formula & symmetry & case & method & remark & electron effective mass [m₀] \\
\hline
Pb2HfSnO6 & Pmm2 & uniaxial [100] strain of +1.6% & DFT-PBEsol & - & 0.33 \\
LaYSc2O6 & P4/mmm & - & DFT-PBEsol & - & 0.58 \\
HfSnO4 & P-3m1 & - & DFT (LDA) & - & 0.43 \\
Cd4AlVO8 & P2/m & - & RPBE & - & 0.48 \\
Cs2PdI2F4 & C2/m & +1% uniaxial strain along [010] & DFT-PBE & doubtful & 0.20 \\
Ba3SrTa2O9 & P-3m1 & -1.6% biaxial strain in the (11-20) plane & DFT-PBEsol & - & 0.68 \\
titanium orthosilicate (TiSiO4) & R-3m & - & DFT-PBE & - & 1.25 \\
HfGeSi2O8 & P3m1 & pressurized to 4.5 GPa & BLYP & - & 0.75 \\
ordered ZnS0.5Te0.5 & P3m1 & - & RPBE+D3 & - & 0.13 \\
H12CuSnN2O6 & P-1 & under biaxial strain of +3% in the (100) plane, other dimensions fixed & MS2 & - & 3.92 \\
In4GaAl2P7 & R3m & pressurized to 0.5 GPa & DFT-PBE & - & 0.11 \\
ordered In0.75Ga0.25P & P-43m & under biaxial strain of -3% in the (001) plane, other dimensions fixed & GLLB-SC & doubtful & 0.22 \\
Sn2LaNbO6 & Fm-3m & - & DFT-PBEsol & - & 0.26 \\
Al3PAs2 & Imm2 & lattice fixed to that of Ga3PAs2 & BLYP & - & 0.11 \\
Hf2Zr2SnS10 & P-3m1 & (0001)-plane biaxial strain: +1.5% & DFT-PBEsol & - & 0.55 \\
LuNaSSe & I4_1md & - & PBE+D3 & - & 0.36 \\
calcite-type zinc carbonate & - & (0001)-plane biaxial strain: -0.8% & DFT-PBEsol & - & 0.68 \\
ordered W0.5Mo0.5S1.5Se0.5 & P3m1 & (0001)-plane biaxial strain: +2% & rev-vdW-DF2 & - & 0.61 \\
Na4Br3Cl & Pm-3m & - & DFT-PBE & - & 0.34 \\
CdCl2-type nickel(II) chloride & - & - & rev-vdW-DF2 & doubtful & 1.16 \\
h-boron nitride & - & (0001)-plane biaxial strain: +1.5% & DFT (LDA) & - & 0.50 \\
BiAlO3 & R3m & (0001)-plane biaxial strain: +1.5% & DFT-PBEsol & - & 0.32 \\
magnesium orthogermanate (Mg2GeO4) & P-3m1 & uniaxial [11-20] strain of -1.6% & DFT-PBE & - & 0.37 \\
ordered Na0.5Li0.5BO2 & I-4 & - & DFT-PBE & - & 0.65 \\
Cs2LiBiBr6 & Fm-3m & +1% uniaxial strain along [111] & GLLB-SC & doubtful & 0.56 \\
ScInGa2O6 & P3m1 & - & DFT-PBE & - & 0.24 \\
HgZnS2 & Cm & +1.6% biaxial strain in the (001) plane & DFT-r2SCAN & - & 0.11 \\
Si3Se2O4 & C2 & - & WC & - & 0.57 \\
MgCdHgTe3 & P3m1 & - & DFT-PBEsol & doubtful: the gap is so narrow that the bands may be inverted & 0.03 \\
ordered Ge0.5Si2.5N4 & R-3m & pressurized to 9 GPa & AM05 & - & 0.33 \\
SnSiO4 & C2 & +1.5% uniaxial strain along [010] & DFT-PBEsol & - & 0.64 \\
ordered Hg0.25Cd0.75S & Cm & lattice fixed to that of HgZn3S4 & DFT-PBE & - & 0.15 \\